[r²SCAN+rVV10] Sc7Si2Te2 (space group Imm2): elongation of the Wulff polyhedron = 1.25, ECS flatness = 1.09, area fraction of the dominant facet family in the Wulff shape = 27 %, area-weighted mean surface energy from the Wulff construction = 1.16 J/m^2, formation energy of a 5 nm nanoparticle = -0.684 eV/atom, equilibrium morphology sphericity = 0.95
[the study of adsorption in BEEF-vdW (on RPBE's structures)] HfZrSb (210) surface (space group Pnma): standard deviation σ_BEEF of the binding energy of adsorbed CO = 0.28 eV